1. amorphous InGaZnO4 (cooled at 3 K/ps), Ga atom (bonded to 4 O; 2.87 Å from the defect) at interstitial H (charge -1; as a hydroxyl; nearest metals Zn at 2.5 Å, In at 2.6 Å, In at 2.7 Å, In at 2.7 Å and In at 2.7 Å): HSE06 on r2SCAN geometries (remark: such values missed their lab check; a learned potential made the glass; metals trap two of the electrons, and in HSE06 such forms are almost never as stable as charge +1; includes a lasting rearrangement of the glass) C_Q(⁷¹Ga) -10.6 MHz
2. WS₂ in the monolayer limit, recoil ejection of S from the surface, velocity given to the outermost S atom at 50° from the outward normal, random unshadowed azimuth, S-W bonds to the surface: 3, 1.39 nm² cell, T = 0 K: RPBE on r2SCAN geometries (remark: not checked against measurements) neutral S removal energy at frozen geometry 5.58 eV
3. gaseous AsH2Cl, name: chloroarsine: binary-encounter-Bethe (BEB) theory on G0W0 levels//ωB97X-D3(BJ) (remark: not checked against measurements) k_ion (Maxwellian electrons, kBT = 2 eV) 2.2e-16 m³/s, k_ion (Maxwellian electrons, kBT = 3 eV) 1.9e-15 m³/s, k_ion (Maxwellian electrons, kBT = 5 eV) 1.3e-14 m³/s, k_ion (Maxwellian electrons, kBT = 10 eV) 6.5e-14 m³/s
4. amorphous Ga2O3, Ga atom (bonded to 4 O; 2.96 Å from the defect) at an O vacancy (charge 0; the missing O was bonded to 3 Ga; nearest metals Ga at 1.4 Å, Ga at 1.7 Å, Ga at 2.3 Å, Ga at 3.0 Å and Ga at 3.6 Å): LAK on r2SCAN geometries (remark: such values missed their lab check; a learned potential made the glass; the sign means little, as η is near 1) C_Q(⁷¹Ga) 15.5 MHz
5. Zr on S's site in free-standing monolayer 2H-MoS2: HSE (remark: such sites, shapes and spins missed their lab check) net spin magnetic moment (q = -1) 1 μ_B, Zr–S bond length to the nearest neighbor (q = -1) 2.61 Å, Bader charge on Zr (q = -1) 1.42 e
6. elementary step AlI₃* → AlI₂* + I* on RhAl(110) (Al/Rh termination, PF₃ precoverage 3.0 nm⁻²), supercell area of 1.01 nm²: rev-vdW-DF2 (remark: this method missed its lab check on clean surfaces' barriers; a bond is so stretched that an adsorbate may be little more than its pieces; an adsorbed state may be short-lived; it may split as it lands; the layer rearranges into a higher form than its reference, and a lower one may exist; no saddle, as the path falls straight to the products) energy of the highest point on the proposed path relative to the adsorbed reactant 0.18 eV
7. ordered Hf₀.₅Zr₀.₅O₂ (Pc), complex of substitutional La on the Zr site and substitutional Al on the Hf site, polar orthorhombic phase, Hf and Zr in alternate (001) planes, charge -1, spin 1/2, about C1 symmetry, nucleus: O with 1 Hf at 2.11 Å, 1 O at 2.11 Å and 2 Zr at 2.14 to 2.18 Å, 2.11 Å from the atom with the most spin: PBEsol on HSE06 geometries (remark: this charge is never the stable one) ¹⁷O A_iso -48.5 MHz, axial component of the ¹⁷O hyperfine tensor, (A∥ − A_iso)/2 -66.9 MHz, CQ(¹⁷O) -5.45 MHz, Voronoi spin population of the atom 0.417 electrons
8. Ru(acac)2(CO)₂* → Ru(acac)(CO)₂* + acac* on Ru(0001) with 5.7 CO nm⁻² preadsorbed, 1.59 nm² cell, acac: acetylacetonate: RPBE//rev-vdW-DF2 (remark: a lower path may have been missed; DFT didn't follow the whole path; the reactant is unbound in this method, so this means little) activation energy from the adsorbed reactant 0.81 eV
9. clean (110)-oriented copper surface, recoil ejection of Cu from the surface, impulse to the outermost Cu atom at 50° from the outward normal along a random open azimuth, 7 Cu–Cu bonds to the surface, 0.72 nm² surface cell at 0 K: PBEsol on r2SCAN geometries (remark: the same calculation in r2SCAN missed its lab check on differences between elements' cohesive energies) neutral Cu removal energy at frozen geometry 4.43 eV
10. the reaction cyclo[CH(SiCl3)CHCHCHCH]* → cyclo[CH(SiCl2)CHCHCHCH]* + Cl* on Si-terminated HfSi(210) (axes b < c < a): harmonic transition-state theory on RPBE//rev-vdW-DF2 (remark: the reactant is unbound in this method, so this means little) log10 k_fwd (s⁻¹) at 200 °C 3.7, log10 k_fwd (s⁻¹) at 300 °C 5.0, log10 k_fwd (s⁻¹) at 400 °C 6.0
11. gas-phase dissociative ionization e⁻ + Ti(OMe)4(AsH3) → Ti(OMe)4⁺ + AsH3 + 2 e⁻: B2GP-PLYP-D3(BJ)//ωB97X-D3(BJ) (remark: not checked against measurements) 0 K thermochemical limit for the reaction 8.98 eV
12. OH⁻-mediated Si–Ge bond breaking with N(CH₃)₄⁺ participation in the SiGe model compound Si(GeH₃)₃-GeH₃ in water, reactants plus 3 explicit H2O, preformed etchant complex conc. 1 M, associative mechanism: B3LYP-D4/C-PCM (remark: this method missed its lab check; ωB97M-V's barriers for Ge and SiGe are far above those from measured etch rates) free-energy increase ΔG at 25 °C between the two states identified by ωB97M-V as setting the barrier 61.7 kJ mol⁻¹
13. O vacancy in the interfacial region of orthorhombic HfO₂(100) on amorphous SiO₂, 1.8 Å deep on the o-HfO₂ side of interface 2, site bound to 3 Hf: HSE (remark: one site in one model; not converged with the cell's size; this method missed its lab check) Et − EV (+2/+1, o-HfO₂) 3.92 eV, (+2/+1) transition level below the conduction band minimum of orthorhombic HfO₂ 2.11 eV, (+2/+1) charge transition level above the VBM of amorphous SiO₂ 4.33 eV, (+2/+1) charge transition level below the CBM of amorphous SiO₂ 3.14 eV, Et − EV (+1/0, o-HfO₂) 4.04 eV, (+1/0) transition level below the conduction band minimum of orthorhombic HfO₂ 1.99 eV
14. BSG (Si₃₀B₈O₇₂, B:Si = 4:15), reaction B-O + HCl → B-Cl + H-O of one molecule with one B-O bond, for one 1.36 Å bond taken as typical, with O (linking 1 B and 1 Si at 143°) displaced from the attacked B (3-fold coordinated by O): PBE0-D3(BJ) on r2SCAN+rVV10 geometries (remark: not checked against measurements; the glass is a bond-switching model) energy of the unreacted molecule adjacent to the bond vs. the isolated molecule and guest-free glass -0.01 eV
15. bare (111)-oriented rhodium surface, ordered monolayer of the alcohol C18H38O (R-OH → RO* + ½ H2, R = octadecyl), packing density 5.36 molecules/nm², 1 per supercell: rev-vdW-DF2 number of gauche torsions along the tails, Ng 0 per cell, avg. no. of bonds to substrate 2 per molecule, average O–Rh bond length (molecule–surface) 2.12 Å
16. AlSc (Pm3̄m), substitutional Ni on the Al site, chemical potentials bounded by the elemental phases or spontaneous vacancy formation, competing compounds not considered: PBEsol on r2SCAN geometries (remark: not checked against measurements) Ni impurity formation energy in the Sc-rich limit, referenced to bulk Ni -0.62 eV, Ni impurity formation energy in the Al-rich limit, referenced to bulk Ni 0.31 eV
17. hydroxylated hexagonal La₂O₃(0001) surface at a coverage of 10.0 OH nm⁻², C atom (in C2H6Al; bonded to 3 H and Al; one of 2 alike) of the adsorbed product of the step O-H* + AlMe3 → O-AlMe2* + CH4, adsorbed at a surface density of 0.83 × 10¹⁴ per cm²: HSE06 ΔSCF on r2SCAN+rVV10 geometries (remark: its lab check passed, but had no case like this; one of several forms of this termination; the surface is metastable, as it has a lower form; the product may have lower forms; a little less sure, as it converged slowly) C 1s BE (vs. E_vac of the adsorbate-free surface, one-point calibration to experiment) 287.28 eV
18. edge-site Si(OH)-H Si-H oxidation on a ten-atom H-terminated silicon cage (Si(100) cluster model) by H₂O₂ with NH₃, aqueous, multi-step oxidation pathway, 3 extra explicit waters, 1 mol L⁻¹ pre-associated etchant: ωB97M-V/SMD//B3LYP-D4 (remark: this method missed its lab check; probably too high, as this functional overestimates saddles with a long O-O bond) second transition-state free energy at 25 °C for oxygen–hydrogen bond formation with hydrogen transfer and cleavage of the Si–H and O–O bonds, referenced to infinitely separated reactants 82.2 kJ mol⁻¹
19. α-cristobalite SiO2(101) with 4.9 single silanols per nm², band of the bend of OH bonded to Hf and Si (one mode per cell) at the reacting site after the step Hf-O-H* + SiMe3(NMe2) → Hf-O-SiMe3* + HNMe2 (earlier: HfCl4 binds at O-H and loses Cl as HCl, then H2O replaces the grafted group's Cl with OH, releasing HCl (three times)), 1.6 nm² cell: rev-vdW-DF2 (remark: not checked against measurements; another conformer than in r2SCAN+rVV10; the product may have lower forms) IR intensity per cell with the field normal to the surface 19 km/mol
20. Si–C bond cleavage by aqueous OH⁻ in the low-k organosilicate cluster model Si(OH)₃-CH₃, no explicit water beyond the model, etchant concentration 1 mol·L⁻¹, associative mechanism: ωB97M-V/C-PCM//B3LYP-D4 (remark: this method missed its lab check; with so few waters the separated reactants lie too high, so the etchant seems too reactive) Gibbs energy change ΔG for forming the prereaction complex from the separated reactants at 25 °C -60.9 kJ mol⁻¹, free energy of the Si–O bond-forming transition state TS1 relative to the isolated reactants at 25 °C -7.3 kJ mol⁻¹, relative Gibbs energy of the intermediate adduct (25 °C, separated reactants taken as zero) -31.0 kJ mol⁻¹, G(TS2) − ΣG(isolated reactants) for Si–C bond breaking with H transfer at 25 °C 38.8 kJ mol⁻¹, ΔGPC relative to isolated reactants (T = 25 °C) -139.8 kJ mol⁻¹
21. monoclinic HfO₂ (P2₁/c), complex of an O vacancy defect and substitutional Zr on the Hf site, charge +1, spin 1/2, on the O site with 3 Hf at a mean 2.08 Å, about C1 symmetry, nucleus: Zr with 6 O at 2.03 to 2.24 Å, part of the defect and with the most spin: HSE (remark: the isotropic part lacks core polarization) ⁹¹Zr dipolar hyperfine term T (A∥ = a_iso + 2T) -14.6 MHz
22. ligand-exchange pathway from TiI₄ + Ga(CH₃)₃ to Ti(CH₃)I₃ + Ga(CH₃)₂I in the gas phase: ωB97M-V//ωB97X-D3(BJ) (remark: not checked against measurements) enthalpy of reaction at 298 K -15.4 kJ mol⁻¹, ΔG_rxn (100 °C, 1 bar) -24.6 kJ mol⁻¹, ΔG_rxn (200 °C, 1 bar) -28.1 kJ mol⁻¹, ΔG_rxn (300 °C, 1 bar) -31.8 kJ mol⁻¹, ΔG_rxn (400 °C, 1 bar) -35.7 kJ mol⁻¹
23. amorphous In-Ga-Zn oxide (In:Ga:Zn = 3:2:1), In atom (bonded to 5 O; 3.86 Å from the defect) at an O vacancy (charge +2; the missing O was bonded to 1 In and 2 Ga; nearest metals In at 1.9 Å, Ga at 2.2 Å, Ga at 2.7 Å, Ga at 3.4 Å and Ga at 3.5 Å): r²SCAN (remark: such values missed their lab check, which had only other elements; a learned potential made the glass; includes a lasting rearrangement of the glass) ¹¹⁵In quadrupolar coupling constant C_Q 269 MHz, ηQ 0.26
24. OH-covered bixbyite In₂O₃(111), bridging OH site density 3.4 per nm², reaction O-H* + O-In(NMe2)2* → (O)2In(NMe2)* + HNMe2 (later ligand exchange; following O-H* + In(NMe2)3 → O-In(NMe2)2* + HNMe2; the grafted In is bonded to two O of the surface), 1.78 nm² supercell: rev-vdW-DF2//r2SCAN+rVV10 (remark: not checked against measurements) E_rxn to the isolated products, best site sampled 1.27 eV, ΔEr to the adsorbed product state, prior to desorption -0.05 eV